Calculated properties

According to HSE06 hybrid DFT, S at an O vacancy near the interface of a HfO2/SiO2 stack on Si(001) (0.1 Å into the amorphous SiO2 from interface 1, the upper (001) face of Si against SiO2) (remark: one site in one model) has a spin-only total magnetic moment of the supercell, charge state 0 of 0.00 μB, a d(S–Si), shortest bond of the S atom, q = 0 of 2.104 angstrom and an intrinsic atomic orbital charge, S atom, q = 0 of -0.37 e.

At the HSE06 hybrid DFT level, C on Si's site with added F near the interface of nitrided SiO2 on the polar faces of 4H-SiC (3.2 Å into the 4H-SiC from interface 1, the Si face, (0001), of 4H-SiC against nitrided SiO2) (remark: one site in one model) shows a spin-only total magnetic moment of the supercell, charge state 0 of 1 μB and a highest Hirshfeld atomic spin density, on C, q = 0 of 0.63 μB.

According to HSE06 hybrid DFT, near-interfacial V_O defect with one N atom added, a-HfO2 on a-SiO2, model #2 (1.0 Å into the amorphous HfO2 from interface 1) (remark: one site in one model) has a spin-only total magnetic moment of the supercell, charge state +1 of 0.00 μB, a d(N–O), shortest bond of the N atom, q = +1 of 1.496 angstrom and an intrinsic atomic orbital charge, N atom, q = +1 of -0.58 e.

According to HSE06 hybrid DFT, Mg on Ga's site with added H near the interface of Si3N4 on the polar faces of Al0.25Ga0.75N (3.1 Å into the Al0.25Ga0.75N from interface 1, the metal face, (0001), of Al0.25Ga0.75N against Si3N4) (remark: one site in one model; its depth differs with its charge) has a spin-only total magnetic moment of the supercell, charge state 0 of 0.00 μB.

At the HSE06 hybrid DFT level, H_i at the SiO2/Al0.25Ga0.75N interface for both polarities of Al0.25Ga0.75N (1.5 Å into the amorphous SiO2 from interface 1, the metal face, (0001), of Al0.25Ga0.75N against SiO2, bonded to 1 O at charge +1, bonded to 1 Ga at charge -1) (remark: one site in one model) shows a spin-only total magnetic moment of the supercell, charge state +1 of 0.00 μB, a d(H–O), shortest bond of the H atom, q = +1 of 0.974 angstrom and an intrinsic atomic orbital charge, H atom, q = +1 of 0.43 e.

According to HSE06 hybrid DFT, P substituting for Si, plus added H, near the SiO2/Si(001) interface in structural model 3 (7.7 Å into the Si from interface 1) (remark: one site in one model; the passivant doesn't stay bonded at the defect; its depth differs with its charge) has a spin-only total magnetic moment of the supercell, charge state +2 of 0.00 μB.

At the HSE06 hybrid DFT level, defect complex of C_O and H near the interface of amorphous HfO2 on amorphous InGaZnO4 (6.1 Å into the amorphous InGaZnO4 from interface 1) (remark: one site in one model; its depth differs with its charge) shows a spin-only total magnetic moment of the supercell, charge state +4 of 1 μB and a highest Hirshfeld atomic spin density, on Zn, q = +4 of 0.33 μB.

According to HSE06 hybrid DFT, interstitial B atom in the vicinity of the a-Al2O3/a-InGaZn4O7 interface (1.2 Å into the amorphous InGaZn4O7 from interface 1, bonded to 3 O at charge +3, bonded to 3 O at charge +1) (remark: one site in one model) has a spin-only total magnetic moment of the supercell, charge state +1 of 0.00 μB, a d(B–O), shortest bond of the B atom, q = +1 of 1.354 angstrom and an intrinsic atomic orbital charge, B atom, q = +1 of 0.53 e.

At the HSE06 hybrid DFT level, defect complex of C_O and H near the interface of amorphous SiO2 on amorphous InGaZnO4 (6.7 Å into the amorphous InGaZnO4 from interface 2) (remark: one site in one model) shows a spin-only total magnetic moment of the supercell, charge state +3 of 0.00 μB.

At the rev-vdW-DF2 on r2SCAN+rVV10 geometries level, one Br atom on a suspended h-BN monolayer with an SW defect (the relaxed defect's two sides differ, and one is called the upper, where it lands from below) (remark: bonds of the sheet break open; new bonds form within the sheet; the atom heals the defect) shows a total spin magnetic moment of 1 μB.

According to HSE06 hybrid DFT, In on Hf's site near the interface of amorphous HfO2 on amorphous In2O3 (2.2 Å into the amorphous HfO2 from interface 1, at a site bonded to 6 O) (remark: one site in one model) has a spin-only total magnetic moment of the supercell, charge state -1 of 0.00 μB, a d(In–O), shortest bond of the In atom, q = -1 of 2.063 angstrom and an intrinsic atomic orbital charge, In atom, q = -1 of 1.15 e.

At the HSE06 hybrid DFT level, an adatom of Al on free-standing puckered monolayer GeS (remark: the same atoms are lower as another defect; such sites, shapes and spins missed their lab check) shows a net magnetic moment from spin at q = +2 of 1 μB, an Al–S bond length to the nearest neighbor (q = +2) of 2.34 angstrom, an Al height above the top atomic layer in charge state +2 of 0.96 angstrom, a Bader net charge on aluminum in charge state +2 of 1.53 e, a net magnetic moment from spin at q = +1 of 0.0 μB and an Al–S bond length to the nearest neighbor (q = +1) of 2.47 angstrom.

According to HSE06 hybrid DFT, As_Ga near the Al2O3/cation-terminated In0.5Ga0.5As(001) interface (0.6 Å into the In0.5Ga0.5As from interface 1, the upper cation-terminated (001) face of In0.5Ga0.5As against Al2O3, at a site bonded to 2 As + 2 O) (remark: one site in one model) has a spin-only total magnetic moment of the supercell, charge state -1 of 1 μB, a d(As–O), shortest bond of the As atom, q = -1 of 1.862 angstrom, an intrinsic atomic orbital charge, As atom, q = -1 of 0.49 e and a highest Hirshfeld atomic spin density, on As, q = -1 of 0.50 μB.

According to HSE06 hybrid DFT, B on Si's site with added H near the interface of HfO2/SiO2 on Si0.75Ge0.25(001) strained to Si (0.0 Å into the Si0.75Ge0.25 from interface 1, the upper (001) face of Si0.75Ge0.25 against SiO2) (remark: one site in one model) has a spin-only total magnetic moment of the supercell, charge state 0 of 0.00 μB.

According to HSE06 hybrid DFT, an O vacancy near the interface of amorphous ZrO2 on amorphous SiO2 (5.7 Å into the amorphous ZrO2 from interface 2, at a site bonded to 3 Zr) (remark: one site in one model) has a spin-only total magnetic moment of the supercell, charge state +1 of 1 μB, a closest Zr–Zr distance across the vacancy at charge +1 of 3.28 angstrom and a highest Hirshfeld atomic spin density, on Zr, q = +1 of 0.40 μB.

According to HSE06 hybrid DFT, O interstitial near the Si(001) interface with Si4O5N2 (0.1 Å into the amorphous Si4O5N2 from interface 1, bonded to 2 Si at charge 0, bonded to 2 Si at charge -2) (remark: one site in one model; its rebonding leaves an atom further out short of a bond) has a spin-only total magnetic moment of the supercell, charge state -1 of 1 μB, a d(O–Si), shortest bond of the O atom, q = -1 of 1.637 angstrom, an intrinsic atomic orbital charge, O atom, q = -1 of -0.91 e and a highest Hirshfeld atomic spin density, on Si, q = -1 of 0.46 μB.

At the HSE06 hybrid DFT level, a near-interfacial V_O center in the SiO2 (amorphous)/β-Ga2O3(010) stack (4.3 Å into the amorphous SiO2 from interface 1, at a site bonded to 2 Si) (remark: one site in one model) shows a spin-only total magnetic moment of the supercell, charge state 0 of 0.00 μB and a closest Si–Si distance across the vacancy at charge 0 of 2.35 angstrom.

According to HSE06 hybrid DFT, interstitial In near the interface of amorphous HfO2 on amorphous In3GaZn2O8 (0.7 Å into the amorphous In3GaZn2O8 from interface 1, bonded to 5 O at charge +3, bonded to 1 Hf + 3 O + 1 Zn at charge +1) (remark: one site in one model) has a spin-only total magnetic moment of the supercell, charge state +1 of 0.00 μB, a d(In–O), shortest bond of the In atom, q = +1 of 2.108 angstrom and an intrinsic atomic orbital charge, In atom, q = +1 of 0.47 e.

According to HSE06 hybrid DFT, V_Ga close to the interface of Al2O3 on the Ga-terminated (001) face of GaAs (3.2 Å into the GaAs from interface 1, the upper cation-terminated (001) face of GaAs against Al2O3, at a site bonded to 4 As) (remark: one site in one model) has a spin-only total magnetic moment of the supercell, charge state -3 of 0.00 μB and a closest As–As distance across the vacancy at charge -3 of 3.53 angstrom.

According to HSE06 hybrid DFT, defect complex of W_Ga and H near the interface of amorphous Al2O3 on amorphous InGa3Zn2O8 (6.4 Å into the amorphous InGa3Zn2O8 from interface 1) (remark: one site in one model) has a spin-only total magnetic moment of the supercell, charge state +3 of 1 μB and a highest Hirshfeld atomic spin density, on W, q = +3 of 0.78 μB.

According to HSE06 hybrid DFT, a Si vacancy near the interface of Si3N4 on Si(001) (9.3 Å into the Si from interface 1, at a site bonded to 4 Si) (remark: one site in one model) has a spin-only total magnetic moment of the supercell, charge state +2 of 0.00 μB and a closest Si–Si distance across the vacancy at charge +2 of 3.14 angstrom.

According to HSE06-D3(BJ) on r2SCAN+rVV10 geometries, one F atom on free-standing graphene with a divacancy whose 4 rim atoms are replaced by N (where it lands) (remark: the spin state depends on the k-mesh) has a total spin magnetic moment of 1 μB.

According to HSE06 hybrid DFT, V_N + O near the Al2O3/Al0.25Ga0.75N(0001) interface (1.5 Å into the Al0.25Ga0.75N from interface 1, the Ga face, (0001), of Al0.25Ga0.75N against Al2O3) (remark: one site in one model) has a spin-only total magnetic moment of the supercell, charge state -1 of 0.00 μB, a d(O–Al), shortest bond of the O atom, q = -1 of 1.757 angstrom and an intrinsic atomic orbital charge, O atom, q = -1 of -0.83 e.

According to HSE06 hybrid DFT, V_O + N near the SiO2/GaN(1-100) interface (0.7 Å into the amorphous SiO2 from interface 1) (remark: one site in one model) has a spin-only total magnetic moment of the supercell, charge state -1 of 0.00 μB, a d(N–Si), shortest bond of the N atom, q = -1 of 1.687 angstrom and an intrinsic atomic orbital charge, N atom, q = -1 of -1.10 e.